DFT results

Compound, Space group, Functional, Volume [Å³ per atom]
LiMgPtBi, F-43m, HSE, 18